CuO in #131, (101) facet, 10.3 Å film by PBEsol (remark: doubtful: it includes the strain energy of another functional's geometry) -> E_surf 0.8 J/m^2